At the DFT-PBEsol level, an atomically thin sheet of CrBiS$_4$ shows a ⟨d$_{NN}$⟩ of 2.398 angstrom, an out-of-plane distance between the outermost atoms of 2.945 angstrom, a unit-cell parameter a of 3.523 angstrom, a b-axis lattice constant of 6.361 angstrom and a mean bond length between the Bi site and its 4 nearest neighbours of 2.665 angstrom.
According to DFT-r2SCAN, tetragonal SnSeS (P4/mbm) (in the unit cell of PbSeS) has a ⟨d$_{NN}$⟩ of 2.536 angstrom and a mean bond length between the Sn site and its 8 nearest neighbours of 3.152 angstrom.